DFT results

## zinc-blende GaAs (space group F-43m), Sb on Ga's site, charge +2, no free-carrier scattering, 1e20 defects/cm³
PBEsol (partly with r²SCAN force constants) + T-matrix and Boltzmann transport results
remark: the same calculation in r2SCAN missed its lab check on dopants that give free carriers; the change in the bonds probably reaches beyond the atoms calculated; from a small supercell, whose images affect the defect strongly
phonon thermal conductivity at 300 K with the defect's mass mismatch but unchanged force constants: 29.8 W/(m·K)

## am-InGaZnO4 with a surface OH concentration of 6.9 per nm², N atom (bonded to 2 C and Ti, and to Ga of the surface) of intact adsorbed Ti(NMe2)4, coverage 0.86 per nm²
PBEsol ΔSCF on r²SCAN+rVV10 geometries results
remark: its lab check passed, but had no case like this; one small patch, and a learned potential made the glass; the surface is metastable, as it has a lower form
nitrogen 1s ionisation energy referred to the adsorbate-free surface's vacuum level after calibration against a single measured line: 403.36 eV